Task: estimate the r2SCAN+rVV10 result for one NO molecule in amorphous SiO2 (at one cell's bottleneck, in a ring of 7 Si and 7 O atoms, centred 2.22 Å from the nearest atom of the undisturbed glass, closest contact N to O 2.51 Å) (remark: not checked against measurements; a learned potential made the glass; the search can miss sites where the gas takes an electron or reacts).
Answer: overall permeation barrier along the optimal minimum-energy path (MEP) through the glass, referenced to the isolated gas species 0.46 eV, diffusion barrier (highest point on the lowest-barrier path through the glass, relative to the lowest-energy site) 0.82 eV and ZPE correction to the activation energy of permeation 0.05 eV

Task: estimate the PBE0-D3(BJ) on r2SCAN+rVV10 geometries result for one Xe atom in amorphous Si4O5N2 (remark: not checked against measurements; a learned potential made the glass).
Answer: median permeation activation energy E_P (5 cells, maximum along the most favorable pathway through the glass, measured from the free gas) 4.44 eV and median diffusion activation energy E_D (5 cells, maximum along the most favourable pathway through the glass, measured from the most stable site) 4.47 eV

Task: estimate the r2SCAN+rVV10 result for one Kr atom in C96H54 model of a-C:H at 36 at% H (at one cell's bottleneck, in a ring of 24 C atoms, centred 1.75 Å from the nearest atom of the undisturbed glass, closest contact Kr to H 2.17 Å) (remark: not checked against measurements; the glass is a bond-switching model).
Answer: overall permeation barrier along the optimal minimum-energy path (MEP) through the glass, referenced to the isolated gas species 2.22 eV, diffusion barrier (highest point on the lowest-barrier path through the glass, relative to the lowest-energy site) 2.52 eV and ZPE correction to the activation energy of permeation 0.02 eV

Task: estimate the r2SCAN+rVV10 result for one Ar atom in amorphous SiO2 with one OH group per six Si atoms (Si36O75H6 model) (at one cell's bottleneck, centred 0.73 Å from the nearest atom of the undisturbed glass, closest contact Ar to H 2.52 Å) (remark: not checked against measurements; the glass is a bond-switching model).
Answer: overall permeation barrier along the optimal minimum-energy path (MEP) through the glass, referenced to the isolated gas species 0.91 eV, diffusion barrier (highest point on the lowest-barrier path through the glass, relative to the lowest-energy site) 1.15 eV and ZPE correction to the activation energy of permeation 0.02 eV

Q: What does rev-vdW-DF2 on r2SCAN+rVV10 geometries give for one Ne atom in OSG (SiCOH) with a Si-CH2-Si to Si-O-Si ratio of 1:3 (Si32C16O48H32 cell) (at one cell's bottleneck, in a ring of 8 Si, 2 C and 6 O atoms, centred 2.15 Å from the nearest atom of the undisturbed glass, closest contact Ne to H 2.24 Å) (remark: not checked against measurements; the glass is a bond-switching model)?
A: The overall permeation barrier along the optimal minimum-energy path (MEP) through the glass, referenced to the isolated gas species is 0.45 eV and the diffusion barrier (highest point on the lowest-barrier path through the glass, relative to the lowest-energy site) is 0.53 eV.

Task: estimate the r2SCAN on r2SCAN+rVV10 geometries result for one Ne atom in a-BN with sp² hybridization (at one cell's bottleneck, in a ring of 7 B and 7 N atoms, centred 2.01 Å from the nearest atom of the undisturbed glass, closest contact Ne to N 2.27 Å) (remark: not checked against measurements; the glass is a bond-switching model).
Answer: overall permeation barrier along the optimal minimum-energy path (MEP) through the glass, referenced to the isolated gas species 2.07 eV and diffusion barrier (highest point on the lowest-barrier path through the glass, relative to the lowest-energy site) 2.14 eV

Q: What does r2SCAN on r2SCAN+rVV10 geometries give for one HCl molecule in amorphous hydrogenated silicon carbonitride (a-SiCN:H) containing 39 at.% hydrogen (Si36N22C28H54 model) (at one cell's bottleneck, in a ring of 9 Si, 6 C and 3 N atoms, centred 2.03 Å from the nearest atom of the undisturbed glass, closest contact H to C 1.95 Å) (remark: not checked against measurements; the glass is a bond-switching model; for the intact gas, which may also react with the glass; the top is approximate, as no saddle converged)?
A: The overall permeation barrier along the optimal minimum-energy path (MEP) through the glass, referenced to the isolated gas species is 0.82 eV and the diffusion barrier (highest point on the lowest-barrier path through the glass, relative to the lowest-energy site) is 0.94 eV.

Q: What does r2SCAN on r2SCAN+rVV10 geometries give for one H2 molecule in glassy InGaZnO4 (at one cell's bottleneck, in a ring of 1 Ga, 1 In, 2 Zn and 4 O atoms, centred 2 Å from the nearest atom of the undisturbed glass, closest contact H to Zn 1.97 Å) (remark: not checked against measurements; a learned potential made the glass; bonds of the glass change; for the intact gas, which may also react with the glass)?
A: The overall permeation barrier along the optimal minimum-energy path (MEP) through the glass, referenced to the isolated gas species is 1.72 eV and the diffusion barrier (highest point on the lowest-barrier path through the glass, relative to the lowest-energy site) is 1.35 eV.

Q: What does r2SCAN on r2SCAN+rVV10 geometries give for one CO molecule in methyl-terminated OSG (SiCOH) with Me/Si ≈ 0.33 (Si30C10O55H30 cell) (at one cell's bottleneck, centred 1.69 Å from the nearest atom of the undisturbed glass, closest contact O to H 2.41 Å) (remark: not checked against measurements; the glass is a bond-switching model)?
A: The overall permeation barrier along the optimal minimum-energy path (MEP) through the glass, referenced to the isolated gas species is 0.61 eV.

Task: estimate the PBE0-D3(BJ) on r2SCAN+rVV10 geometries result for one Ar atom in glassy HfO2 (at one cell's bottleneck, in a ring of 4 Hf and 4 O atoms, centred 1.78 Å from the nearest atom of the undisturbed glass, closest contact Ar to O 2.40 Å) (remark: not checked against measurements; a learned potential made the glass; bonds of the glass change; a lower path may be missing).
Answer: overall permeation barrier along the optimal minimum-energy path (MEP) through the glass, referenced to the isolated gas species 5.16 eV and diffusion barrier (highest point on the lowest-barrier path through the glass, relative to the lowest-energy site) 3.51 eV

Task: estimate the rev-vdW-DF2 on r2SCAN+rVV10 geometries result for one Ne atom in OSG (SiCOH) with two methyl groups per three Si atoms (modeled as Si27C18O45H54) (at one cell's bottleneck, in a ring of 13 Si and 13 O atoms, centred 1.42 Å from the nearest atom of the undisturbed glass, closest contact Ne to H 2.31 Å) (remark: not checked against measurements; the glass is a bond-switching model).
Answer: overall permeation barrier along the optimal minimum-energy path (MEP) through the glass, referenced to the isolated gas species 0.27 eV and diffusion barrier (highest point on the lowest-barrier path through the glass, relative to the lowest-energy site) 0.39 eV

Q: What does r2SCAN on r2SCAN+rVV10 geometries give for one Xe atom in glassy phosphosilicate network of composition Si32P4O74 with 0.125 P atoms per Si (at one cell's bottleneck, centred 2.83 Å from the nearest atom of the undisturbed glass, closest contact Xe to O 3.06 Å) (remark: not checked against measurements; the glass is a bond-switching model; bonds of the glass change; the gas only turns or shifts at the saddle; counted from a lower form of the glass)?
A: The overall permeation barrier along the optimal minimum-energy path (MEP) through the glass, referenced to the isolated gas species is 2.42 eV and the diffusion barrier (highest point on the lowest-barrier path through the glass, relative to the lowest-energy site) is 2.16 eV.

Task: estimate the rev-vdW-DF2 on r2SCAN+rVV10 geometries result for one H2O molecule in amorphous SiO_x (x = 1.5) in a supercell of composition Si44O66 (at one cell's bottleneck, in a ring of 8 Si and 6 O atoms, centred 2.11 Å from the nearest atom of the undisturbed glass, closest contact H to O 1.64 Å) (remark: not checked against measurements; the glass is a bond-switching model).
Answer: overall permeation barrier along the optimal minimum-energy path (MEP) through the glass, referenced to the isolated gas species 0.60 eV and diffusion barrier (highest point on the lowest-barrier path through the glass, relative to the lowest-energy site) 1.19 eV

Q: What does r2SCAN on r2SCAN+rVV10 geometries give for one He atom in glassy TiO2 (at one cell's bottleneck, in a ring of 6 Ti and 6 O atoms, centred 1.34 Å from the nearest atom of the undisturbed glass, closest contact He to O 2.02 Å) (remark: not checked against measurements; a learned potential made the glass; bonds of the glass change)?
A: The overall permeation barrier along the optimal minimum-energy path (MEP) through the glass, referenced to the isolated gas species is 1.53 eV and the diffusion barrier (highest point on the lowest-barrier path through the glass, relative to the lowest-energy site) is 1.38 eV.

Task: estimate the r2SCAN on r2SCAN+rVV10 geometries result for one Ar atom in amorphous ZrO2 (remark: not checked against measurements; a learned potential made the glass; in some cells a lower path may be missing, or what the saddle joins is unconfirmed, or the barrier is only a lower bound for its path).
Answer: median permeation activation energy E_P (5 cells, maximum along the most favorable pathway through the glass, measured from the free gas) 5.60 eV and median diffusion activation energy E_D (5 cells, maximum along the most favourable pathway through the glass, measured from the most stable site) 4.00 eV

Task: estimate the rev-vdW-DF2 on r2SCAN+rVV10 geometries result for one N2 molecule in a-Si:H (10% H, H12Si108 cell) (remark: not checked against measurements; a learned potential made the glass; for the intact gas, which may also react with the glass; may be too low, as a cell with no path isn't counted; in some cells the gas is partly an ion, which semilocal DFT favours).
Answer: median permeation activation energy E_P (3 cells, maximum along the most favorable pathway through the glass, measured from the free gas) 2.38 eV and median diffusion activation energy E_D (3 cells, maximum along the most favourable pathway through the glass, measured from the most stable site) 2.02 eV

Q: What does r2SCAN on r2SCAN+rVV10 geometries give for one H2 molecule in glassy Nb2O5 (at one cell's bottleneck, in a ring of 6 Nb and 6 O atoms, centred 2.03 Å from the nearest atom of the undisturbed glass, closest contact H to O 2.04 Å) (remark: not checked against measurements; a learned potential made the glass)?
A: The overall permeation barrier along the optimal minimum-energy path (MEP) through the glass, referenced to the isolated gas species is 0.92 eV and the diffusion barrier (highest point on the lowest-barrier path through the glass, relative to the lowest-energy site) is 0.86 eV.

Task: estimate the rev-vdW-DF2 on r2SCAN+rVV10 geometries result for one Kr atom in F-doped silicon oxide (SiOF) with 7 at.% F (amorphous Si36F8O68 model) (remark: not checked against measurements; the glass is a bond-switching model).
Answer: median permeation activation energy E_P (5 cells, maximum along the most favorable pathway through the glass, measured from the free gas) 1.01 eV and median diffusion activation energy E_D (5 cells, maximum along the most favourable pathway through the glass, measured from the most stable site) 1.25 eV

Q: What does r2SCAN on r2SCAN+rVV10 geometries give for one Xe atom in a-SiN:H ([H] = 20 at.%, cell composition Si44N62H26) (at one cell's bottleneck, in a ring of 7 Si and 7 N atoms, centred 1.71 Å from the nearest atom of the undisturbed glass, closest contact Xe to H 2.51 Å) (remark: not checked against measurements; the glass is a bond-switching model; bonds of the glass change)?
A: The overall permeation barrier along the optimal minimum-energy path (MEP) through the glass, referenced to the isolated gas species is 6.42 eV and the diffusion barrier (highest point on the lowest-barrier path through the glass, relative to the lowest-energy site) is 4.62 eV.

Task: estimate the PBE0-D3(BJ) on r2SCAN+rVV10 geometries result for one CO molecule in a-SiBCN containing 8 at.% H (Si28B24N54C8H10 cell) (at one cell's bottleneck, in a ring of 7 Si, 2 B and 9 N atoms, centred 1.65 Å from the nearest atom of the undisturbed glass, closest contact C to H 1.93 Å) (remark: not checked against measurements; the glass is a bond-switching model; for the intact gas, which may also react with the glass).
Answer: overall permeation barrier along the optimal minimum-energy path (MEP) through the glass, referenced to the isolated gas species 0.53 eV and diffusion barrier (highest point on the lowest-barrier path through the glass, relative to the lowest-energy site) 0.99 eV

Q: What does PBE0-D3(BJ) on r2SCAN+rVV10 geometries give for one Ne atom in organosilicate glass (SiCOH) with CH3/Si = 1 (Si22C22O33H66 model) (at one cell's bottleneck, centred 1.87 Å from the nearest atom of the undisturbed glass, closest contact Ne to H 2.29 Å) (remark: not checked against measurements; the glass is a bond-switching model; the gas only turns or shifts at the saddle)?
A: The overall permeation barrier along the optimal minimum-energy path (MEP) through the glass, referenced to the isolated gas species is 0.10 eV and the diffusion barrier (highest point on the lowest-barrier path through the glass, relative to the lowest-energy site) is 0.18 eV.

Q: What does rev-vdW-DF2 on r2SCAN+rVV10 geometries give for one Cl2 molecule in B- and P-doped silica glass with B:P:Si = 3:2:14 (simulated as Si28B6P4O75) (at one cell's bottleneck, in a ring of 8 Si, 1 P and 9 O atoms, centred 2.29 Å from the nearest atom of the undisturbed glass, closest contact Cl to O 2.68 Å) (remark: not checked against measurements; the glass is a bond-switching model; bonds of the glass change; a lower path may be missing)?
A: The overall permeation barrier along the optimal minimum-energy path (MEP) through the glass, referenced to the isolated gas species is 2.11 eV and the diffusion barrier (highest point on the lowest-barrier path through the glass, relative to the lowest-energy site) is 2.66 eV.

Task: estimate the PBE0-D3(BJ) on r2SCAN+rVV10 geometries result for one Ar atom in amorphous Si3N4 (at one cell's bottleneck, in a ring of 5 Si and 5 N atoms, centred 2.03 Å from the nearest atom of the undisturbed glass, closest contact Ar to Si 2.40 Å) (remark: not checked against measurements; a learned potential made the glass; bonds of the glass change).
Answer: overall permeation barrier along the optimal minimum-energy path (MEP) through the glass, referenced to the isolated gas species 6.53 eV and diffusion barrier (highest point on the lowest-barrier path through the glass, relative to the lowest-energy site) 5.66 eV

Q: What does PBE0-D3(BJ) on r2SCAN+rVV10 geometries give for one CO molecule in hydrogenated amorphous silicon carbonitride (SiCN:H) with 21% H (modelled as Si46N32C26H28) (at one cell's bottleneck, centred 1.66 Å from the nearest atom of the undisturbed glass, closest contact C to H 1.96 Å) (remark: not checked against measurements; the glass is a bond-switching model; for the intact gas, which may also react with the glass; the gas reacts beyond the saddle)?
A: The overall permeation barrier along the optimal minimum-energy path (MEP) through the glass, referenced to the isolated gas species is 1.25 eV and the diffusion barrier (highest point on the lowest-barrier path through the glass, relative to the lowest-energy site) is 1.58 eV.